DFT results

Cu2MgSiSe3S (Cm) | r²SCAN | shear modulus 28 GPa | Young's modulus 73 GPa
Ag2Mg2TeO6 (C2/m) | r²SCAN | shear modulus 30 GPa | Young's modulus 81 GPa